First-principles data

Crystal, Space group, Functional, Remark, Result
S2O5F2, "P-421c, tetragonal", DD-RSH-CAM, -, "computed bandgap difference (lowest direct − fundamental, DD-RSH-CAM) 0.00 eV"
Ga2GeSe, "I-42d, tetragonal", r2SCAN+rVV10, -, V/N 23.4 Å^3/atom
AgZn2AlSe4, I-42m, HSE06 hybrid DFT, -, computed bandgap 2.26 eV
K3ScV2O8(0001), "P-3m1, trigonal", r2SCAN meta-GGA, may be polar, surface energy σ 0.80 J m-2